First-principles data

When an O atom (neighbours Ga at 1.87 Å (which has 5 O), Ga at 1.89 Å (4 O), Zn at 2.00 Å (4 O), In at 2.24 Å (6 O)) in a-InGaZnO$_{4}$ cooled at a rate of 3 × 10¹² K/s (quenched structure 8, no defects, broadening of 1 eV, energy axis shifted so the ZnO peak matches experiment) is calculated with r2SCAN with a full core hole (remark: such values missed their lab check; a learned potential made the glass), the onset of the O K-edge absorption (where the cross-section reaches 0.25 Mb) is 533.01 eV, the centroid of the O K-edge absorption (over 528 to 548 eV) is 538.98 eV, the peak energy of the O K-edge absorption (1st of 2 peaks) is 535.3 eV and the peak energy of the O K-edge absorption (2nd of 2 peaks) is 544.3 eV.